Calculated properties

## AlInTe3 in P21/m
SOGGA results
compression modulus: 16 GPa

## Ga3PtSc3Si2 in P-62m
PBEsol results
compression modulus: 118 GPa

## BaPt3Ga4 in P4/mmm
PET-OMAD-S (machine-learned potential) results
compression modulus: 94 GPa

## CdZnLa2Cs2S6 in Amm2
PET-OMat-S+D3(BJ) (machine-learned potential) results
compression modulus: 25 GPa

## Pt2EuSrGe6 in Amm2
r2SCAN results
compression modulus: 92 GPa

## AlV2 in I4/mmm
r2SCAN results
compression modulus: 161 GPa

## Sr2TiPbO6 in C2/m
MACE-MPA-0 (machine-learned potential) results
compression modulus: 138 GPa

## ZnCuEu2 in R3m
r2SCAN+D3(BJ) results
compression modulus: 27 GPa